Computed values

According to DFT-PBEsol, the ruthenium boride RuB (space group I4_1md, No. 109) has a phonon-limited basal-plane resistivity at 300 K of 23.80 μΩ·cm, a c-axis electron-phonon resistivity at 300 K of 28.46 μΩ·cm, an electron-phonon mass enhancement parameter λ of 0.520 and an electron mean free path at 300 K of 4.474 nm. At the DFT-r2SCAN level, NaCl-type MgSe ([110]–[001] shear strain: +1.8%) shows a mean nearest-neighbour distance of 2.732 Å, a minimum distance from Mg to its nearest neighbors of 2.732 Å and a longest Mg bond length in the first coordination shell of 2.732 Å.